HSE06 hybrid DFT run on CsK2TiF6 (P21/c) finished: highest Ti on-site moment magnitude within atom-centered spheres = 0.72 Bohr magnetons
r2SCAN meta-GGA run on Ba2Cu4Sb3As (P-4m2) (remark: metallic, and in good metals electrons carry most of the heat) finished: B/G = 2.16, longitudinal sound velocity = 3.87 km s⁻¹, sound velocity v_T (shear mode) = 2.07 km s⁻¹, mean sound velocity v_m = 2.31 km s⁻¹, θ_D = 243 K, glass limit of κ_lat = 0.56 W m-1 K-1